r2SCAN+rVV10 run on clean (100) surface of TiN, WF6 adsorbed on a full inhibitor layer of acetic acid (bound by AcOH → C2H3O2* + ½ H2; 5.6 per nm²), less one molecule per cell,, surface cell area 1.78 nm² (remark: not checked against measurements) finished: molecular ΔE_ads (negative for binding) = -2.56 eV
r2SCAN+rVV10 run on amorphous Si3N4 with 4.3 NH2 and 4.3 NH per nm², MoO2Cl2 adsorbed on a full inhibitor layer of 2,2,6,6-tetramethyl-3,5-heptanedione (enol) (bound by Hthd + NH2* → C11H19O2* + NH3; 1.7 per nm²), less one molecule per cell,, 1.16 nm² cell (remark: not checked against measurements; one patch of a glass that a learned potential made; the reference layer relaxed to a lower form; the slab has a lower form) finished: molecular ΔE_ads (negative for binding) = -1.08 eV
r2SCAN+rVV10 run on bare Ru(0001), HfCl4 adsorbed on a full inhibitor layer of acetic acid (bound by AcOH → C2H3O2* + ½ H2; 7.6 per nm²), 1.57 nm² cell (remark: not checked against measurements) finished: molecular ΔE_ads (negative for binding) = -0.37 eV
rev-vdW-DF2//r2SCAN+rVV10 run on amorphous SiO2 with 4.1 OH/nm², MoF6 adsorbed on a full inhibitor layer of acetylacetone (enol) (bound by Hacac → C5H7O2* + H*; 0.7 per nm²), surface cell area 1.45 nm² (remark: not checked against measurements; one patch of a glass that a learned potential made; the slab has a lower form) finished: molecular ΔE_ads (negative for binding) = -0.59 eV
optB88-vdW//r2SCAN+rVV10 run on bare Mo(110) slab, tetrakis(dimethylamido)molybdenum adsorbed on a full inhibitor layer of (dimethylamino)trimethylsilane (bound by SiMe3(NMe2) → SiC5H14N* + ½ H2; 2.0 per nm²), less one molecule per cell,, surface cell area 1.54 nm² (remark: not checked against measurements) finished: molecular ΔE_ads (negative for binding) = -2.81 eV
optB88-vdW//r2SCAN+rVV10 run on amorphous Al2O3 with 7.2 OH per nm², Mo(CO)6 adsorbed on a full inhibitor layer of acetylacetone (enol) (bound by Hacac + OH* → C5H7O2* + H2O; 3.6 per nm²), less one molecule per cell,, 1.11 nm² cell (remark: not checked against measurements; one patch of a glass that a learned potential made; the slab has a lower form) finished: molecular ΔE_ads (negative for binding) = -0.65 eV
r2SCAN+rVV10 run on amorphous MoO3 with 4.1 OH per nm² (a model of molybdenum's native oxide), (benzene)(1,3-cyclohexadiene)ruthenium adsorbed, 1.46 nm² cell (remark: not checked against measurements; one patch of a glass that a learned potential made) finished: molecular ΔE_ads (negative for binding) = -1.84 eV
r2SCAN+rVV10 run on clean p(2×2)-reconstructed Si(100) surface with asymmetric dimers, SiH3Cl adsorbed, surface cell area 1.18 nm² finished: molecular ΔE_ads (negative for binding) = -0.48 eV
optB88-vdW//r2SCAN+rVV10 run on amorphous TiO2 with 4.1 OH/nm², H2O adsorbed on a full inhibitor layer of acetylacetone (enol) (bound by Hacac + OH* → C5H7O2* + H2O; 2.0 per nm²), surface cell area 1.46 nm² (remark: r2SCAN+rVV10 missed its lab check on layers' densities and losses; one patch of a glass that a learned potential made) finished: molecular ΔE_ads (negative for binding) = -0.71 eV
optB88-vdW//r2SCAN+rVV10 run on bare W(110) slab, MoOCl4 adsorbed on a full inhibitor layer of aniline (bound by aniline → C6H6N* + ½ H2; 2.0 per nm²), surface cell area 1.48 nm² (remark: not checked against measurements) finished: molecular ΔE_ads (negative for binding) = -5.14 eV
r2SCAN+rVV10 run on Si0.5Ge0.5(100)-(2×1), with one Cl on each dimer atom, B2H6 adsorbed, 1.22 nm² cell (remark: not checked against measurements; one random arrangement of the alloy) finished: molecular ΔE_ads (negative for binding) = -0.19 eV
rev-vdW-DF2//r2SCAN+rVV10 run on bare Cu(111) slab, tetrakis(dimethylamido)hafnium adsorbed on a full inhibitor layer of (dimethylamino)dimethyl(octyl)silane (bound by SiMe2(nOct)(NMe2) → SiC12H28N* + ½ H2; 1.3 per nm²), less one molecule per cell,, surface cell area 1.48 nm² (remark: not checked against measurements) finished: molecular ΔE_ads (negative for binding) = -1.20 eV